Simulation summary

crystal; symmetry; system; method; remark; result
rutile (titanium dioxide); -; aluminum on the titanium site; DD-RSH-CAM; "a charge may not be stable; this method missed its lab check"; "transition level above valence band (+1/0) 0.85 eV; transition level below conduction band (+1/0) 3.27 eV"
HZO; Pc; interstitial nitrogen, spin magnetic moments of 1 and 0 μB in charge states +2 and +1, respectively, metastable in charge state +1; HISS; this method missed its lab check; "transition level above valence band (+2/+1) 2.12 eV; transition level below conduction band (+2/+1) 4.38 eV"
monoclinic HfO2; P21/c; Sc on Hf's site next to interstitial H, in its lowest form at each charge; HSEsol; "the pair may not be bound; not checked against measurements"; "transition level above valence band (0/-2) 4.43 eV; pressure coefficient of the transition level's height above the valence band (0/-2) 25 meV/GPa; pressure coefficient of the transition level's depth below the conduction band (0/-2) -14 meV/GPa"
baddeleyite (zirconia); -; palladium on the zirconium site, spin magnetic moments of 1 and 0 μB in charge states -1 and -2, respectively, metastable in charge state -2; DD-r²SCAN; a lower electronic state was found; "transition level above valence band (-1/-2) 3.61 eV; transition level below conduction band (-1/-2) 2.40 eV"
cubic boron phosphide; -; interstitial silver; HSE06 + a hydrogenic model with r²SCAN's band mass; "a lower state may be missing; less sure for a partly filled d or f shell; this method missed its lab check"; "transition level above valence band (+1/0) 1.91 eV; transition level below conduction band (+1/0) 0.06 eV"
silicon; -; interstitial copper paired with substitutional tin, spin state with total moment 0 μB for defect charge +1 and 1 μB for defect charge 0; DD-r²SCAN; -; "transition level above valence band (+1/0) 0.99 eV; transition level below conduction band (+1/0) 0.16 eV"
cubic Mg₃CdTe₄; P4̄3m; interstitial tungsten, ordered phase of the alloy; hybrid DFT (HSE06); "a lower state may be missing; spin-orbit coupling matters here, and is left out; less sure for a partly filled d or f shell; the host's gap may be too narrow; this method missed its lab check"; "transition level above valence band (+3/+2) 0.76 eV; transition level below conduction band (+3/+2) 1.99 eV"
orthorhombic disilicon dinitride oxide; Cmc2₁; cobalt on the silicon site, spin state with total moment 4 μB for defect charge -1 and 3 μB for defect charge -2; DFT (r2SCAN); this method missed its lab check; "transition level above valence band (-1/-2) 3.19 eV; transition level below conduction band (-1/-2) 2.44 eV"
cubic GaAl₃P₄; P4̄3m; carbon on the gallium site, ordered phase of the alloy; G0W0@r²SCAN + r²SCAN relaxation energies; "a charge may not be stable; not converged with the cell's size; not checked against measurements"; "transition level above valence band (+1/0) 1.87 eV; transition level above valence band (0/-1) 1.90 eV"
Al on W's site beside a vacancy of S in free-standing monolayer 2H-WS2; -; -; r²SCAN+rVV10 + spin-orbit coupling; such values missed their lab check; "transition level above valence band (+1/0) -0.13 eV; transition level below conduction band (+1/0) 1.84 eV; transition level relative to the vacuum level (+1/0) -5.85 eV; transition level above valence band (0/-1) 0.84 eV; transition level below conduction band (0/-1) 0.87 eV; transition level relative to the vacuum level (0/-1) -4.88 eV"
MgZn3Se4; P-43m; interstitial Co, an ordered alloy; r²SCAN with HSE06 band edges; "a lower state may be missing; less sure for a partly filled d or f shell; the host's gap may be too narrow"; "transition level above valence band (+2/+1) 0.69 eV; transition level below conduction band (+2/+1) 1.95 eV; transition level above valence band (+1/0) 2.54 eV; transition level below conduction band (+1/0) 0.10 eV"
Pb2ZrTiO6; R3m; Ru on Zr's site; r²SCAN with HSE06 band edges; "less sure for a partly filled d or f shell; a charge may not be stable; the carriers may be the host's own; the host's gap is unsure"; "transition level above valence band (-2/-4) 3.86 eV; transition level below conduction band (-2/-4) 0.02 eV"
extra F atom on the surface of free-standing puckered monolayer SnSe; -; -; r²SCAN+rVV10; "one charge is never the lowest in HSE06 (negative U); such values missed their lab check"; "transition level above valence band (+1/0) 0.33 eV; transition level below conduction band (+1/0) 1.05 eV; transition level relative to the vacuum level (+1/0) -4.32 eV; transition level above valence band (0/-1) 0.33 eV; transition level below conduction band (0/-1) 1.06 eV; transition level relative to the vacuum level (0/-1) -4.33 eV"
cubic boron arsenide; F4̄3m; carbon on the arsenic site paired with beryllium on the boron site, lowest formation energy configuration for each q; DFT (r2SCAN); "one charge would lose its carrier to a band; not checked against measurements"; "transition level above valence band (0/-1) 0.00 eV; pressure coefficient of the transition level's height above the valence band (0/-1) -4 meV/GPa; pressure coefficient of the transition level's depth below the conduction band (0/-1) -3 meV/GPa"
4H-silicon carbide; -; vanadium on the silicon site paired with chlorine on the carbon site, on the quasi-cubic site of C and the quasi-cubic site of Si, net spin 1 μB at charge +3 and 2 μB at charge +2; HISS; this method missed its lab check; "transition level above valence band (+3/+2) 0.64 eV; transition level below conduction band (+3/+2) 3.04 eV"
zinc telluride; -; tellurium vacancy, lowest formation energy configuration for each q; hybrid DFT (HSE06); not checked against measurements; "transition level above valence band (+2/0) 1.17 eV; pressure coefficient of the transition level's height above the valence band (+2/0) -138 meV/GPa; pressure coefficient of the transition level's depth below the conduction band (+2/0) 248 meV/GPa"